Simulation summary

| Formula | Space group | Functional | Result |
|---|---|---|---|
| HfNbRhTi | P4mm | DFT-r2SCAN | principal component of the electric field gradient at the rhodium site -5.58 ×10²¹ V/m²; Rh quadrupolar asymmetry parameter ηQ 0.00 |
| Ag2Ba4O | P21/m | DFT-r2SCAN | principal component of the electric field gradient at the oxygen site -0.50 ×10²¹ V/m²; O quadrupolar asymmetry parameter ηQ 0.87; modulus of the oxygen nuclear quadrupole coupling e²Qq/h 0.307 MHz; highest O NQR frequency 0.083 MHz |
| LaMgNi2 | Pnma | DFT-r2SCAN | principal component of the electric field gradient at the lanthanum site 4.70 ×10²¹ V/m²; La quadrupolar asymmetry parameter ηQ 0.32; modulus of the lanthanum nuclear quadrupole coupling e²Qq/h 23.4 MHz; highest La NQR frequency 4.97 MHz; principal component of the electric field gradient at the magnesium site -1.11 ×10²¹ V/m²; Mg quadrupolar asymmetry parameter ηQ 0.81 |
| S8V4W | P63/mmc | DFT-r2SCAN | principal component of the electric field gradient at the tungsten site -3.08 ×10²¹ V/m²; W quadrupolar asymmetry parameter ηQ 0.56 |
| C7H8N2O | P21 | r2SCAN+rVV10 | principal component of the electric field gradient at the oxygen site -12.4 ×10²¹ V/m²; O quadrupolar asymmetry parameter ηQ 0.95; modulus of the oxygen nuclear quadrupole coupling e²Qq/h 7.68 MHz; highest O NQR frequency 2.05 MHz |
| Mg2Pd5Y | I4/mmm | DFT-r2SCAN | principal component of the electric field gradient at the yttrium site -1.72 ×10²¹ V/m²; Y quadrupolar asymmetry parameter ηQ 0.00; principal component of the electric field gradient at the magnesium site -0.47 ×10²¹ V/m²; Mg quadrupolar asymmetry parameter ηQ 0.00; modulus of the magnesium nuclear quadrupole coupling e²Qq/h 2.26 MHz; highest Mg NQR frequency 0.678 MHz |
| In8La2Mg | P4/mmm | DFT-r2SCAN | principal component of the electric field gradient at the lanthanum site -1.96 ×10²¹ V/m²; La quadrupolar asymmetry parameter ηQ 0.00; modulus of the lanthanum nuclear quadrupole coupling e²Qq/h 9.78 MHz; highest La NQR frequency 2.10 MHz; principal component of the electric field gradient at the magnesium site -0.31 ×10²¹ V/m²; Mg quadrupolar asymmetry parameter ηQ 0.00 |
| Sr2RhSnO6 | P21/c | DFT-r2SCAN | principal component of the electric field gradient at the tin site -3.58 ×10²¹ V/m²; Sn quadrupolar asymmetry parameter ηQ 0.36 |